First-principles data

With LDA on r²SCAN+rVV10 geometries, we obtain for a substrate-free Hf0.5Zr0.5O2 film with a thickness of 6 cation layers, cut parallel to the (001) plane of the polar Pca21 crystal (polarization along c, alternating Hf and Zr planes, 1×2 surface cell, 2 × (OH⁻ on +P, H⁺ on −P), 1 Be on Hf sites and 1 O vacancy per 53 Å² cell, dopants in the surface cation layer on the −P side) (remark: not checked against measurements; includes a lasting rearrangement of the host) a Be solution energy with wurtzite BeO as the Be source and monoclinic HfO2 as the sink of 0.205 eV per Be.